Computed values

PtAg3 in Pm-3m, Ca substituting for Ag, 1 in 24 | DFT (PBEsol) | substitution energy: -1.57 eV
NbRhSi in Pnma, #62, neutral Si_Rh defect, supercell size: 24 atoms | DFT (PBEsol) | density of electronic states g(E) within roughly 0.4 eV on either side of the Fermi level: 0.480 states/eV per atom
ZnB2CrO6 in R-3, #148 | hybrid DFT (HSE06) | density of electronic states g(E) within roughly 0.4 eV on either side of the Fermi level: 0.000 states/eV per atom | maximum local spin moment: 1.857 Bohr magnetons
CaYPt2 in P4/mmm, (110) surface, 7.3 Å film | vdW-DF-C09 (remark: doubtful: it includes the strain energy of another functional's geometry) | specific surface energy: 1.38 J/m²
In4Se3S, neutral V_In defect (site 3 of 8) in a sheet, supercell size: 32 atoms | DFT (r2SCAN) (remark: doubtful) | electron work function: 5.81 eV
ScIn3GaN5 in R3m, #160, (11-20) surface, 6.9 Å thin film | hybrid DFT (HSE06) | computed bandgap: 1.80 eV
InAlNSb in P3m1, #156, (11-20) surface, 5.8 Å thin film | TM | electron work function: 4.74 eV
MoVC2 in P-3m1 | DFT (PBEsol) | atomic volume: 9.7 Å³ per atom